{"compound": "monoclinic NbNi9Ti2Zr3", "space_group": "Cm", "method": "DFT-r2SCAN", "density [g/cm³]": 7.890, "mean distance to the nearest neighbour [Å]": 2.499, "lattice constant a [Å]": 8.448, "lattice constant b [Å]": 11.19, "lattice constant c [Å]": 6.041, "β of the conventional cell [°]": 133.1}
{"compound": "Sn3Ge5S2Se4Te2", "space_group": "I4mm", "method": "DFT-PBEsol", "density [g/cm³]": 5.753, "mean distance to the nearest neighbour [Å]": 2.669, "lattice constant a [Å]": 5.761, "lattice constant c [Å]": 23.56, "mean distance from Sn to its 5 nearest neighbours [Å]": 2.885, "mean distance from Ge to its 5 nearest neighbours [Å]": 2.827}
{"compound": "Ga2Al3InN6", "space_group": "P1", "method": "DFT-r2SCAN", "density [g/cm³]": 5.038, "mean distance to the nearest neighbour [Å]": 1.915, "lattice constant a [Å]": 5.523, "lattice constant b [Å]": 5.528, "lattice constant c [Å]": 5.535, "mean distance from Al to its 4 nearest neighbours [Å]": 1.901}
{"compound": "tetragonal Al8FeLa4Ni4Ru3", "space_group": "I-42m", "method": "DFT-PBEsol", "density [g/cm³]": 6.389, "mean distance to the nearest neighbour [Å]": 2.565, "lattice constant a [Å]": 6.116, "lattice constant c [Å]": 18.97, "mean distance from Ru to its 4 nearest neighbours [Å]": 2.475, "mean distance from Fe to its 4 nearest neighbours [Å]": 2.438}
{"compound": "hexagonal ordered TiIrSi0.5Ge0.5", "space_group": "P-6m2", "method": "DFT-r2SCAN", "density [g/cm³]": 10.97, "mean distance to the nearest neighbour [Å]": 2.560, "lattice constant a [Å]": 4.210, "lattice constant c [Å]": 5.726, "mean distance from Ge to its 3 nearest neighbours [Å]": 2.431, "mean distance from Si to its 3 nearest neighbours [Å]": 2.431}
{"compound": "BaSr2Lu2O5Te", "space_group": "I4mm", "method": "DFT-HSE06", "density [g/cm³]": 6.719, "mean distance to the nearest neighbour [Å]": 2.426, "lattice constant a [Å]": 6.108, "lattice constant c [Å]": 23.05, "mean distance from Sr to its 4 nearest neighbours [Å]": 2.668, "mean distance from Ba to its 4 nearest neighbours [Å]": 2.872}
{"compound": "Ba4Mo2SO7", "space_group": "C2/m", "method": "DFT-r2SCAN", "density [g/cm³]": 6.235, "mean distance to the nearest neighbour [Å]": 2.239, "lattice constant a [Å]": 5.897, "lattice constant b [Å]": 13.63, "lattice constant c [Å]": 5.884, "β of the conventional cell [°]": 94.47}
{"compound": "monoclinic Co6CrGe3Mn2", "space_group": "C2/m", "method": "DFT-PBEsol", "density [g/cm³]": 8.848, "mean distance to the nearest neighbour [Å]": 2.458, "lattice constant a [Å]": 8.155, "lattice constant b [Å]": 5.537, "lattice constant c [Å]": 6.293, "β of the conventional cell [°]": 104.4}